DFT results

gaseous CdH⁺, singlet, cation of: cadmium monohydride
functional: ωB97X-D3(BJ)
Hirshfeld charge on the Cd atom: 0.97 e
Hirshfeld charge on the H atom: 0.03 e

gaseous CdO⁺, doublet, cation of: cadmium monoxide
functional: ωB97X-D3(BJ)
Hirshfeld charge on the Cd atom: 1.15 e
Hirshfeld charge on the O atom: -0.14 e
Hirshfeld spin population on the Cd atom: -0.11
Hirshfeld spin population on the O atom: 1.11

gaseous CdBr2⁺, doublet, cation of: cadmium dibromide
functional: ωB97X-D3(BJ)
Hirshfeld charge on the Cd atom: 0.71 e
least positive Hirshfeld charge on one Br atom: -0.11 e
most positive Hirshfeld charge on one Br atom: 0.39 e
Hirshfeld spin population on the Cd atom: 0.02
lowest Hirshfeld spin population on one Br atom: 0.01
highest Hirshfeld spin population on one Br atom: 0.97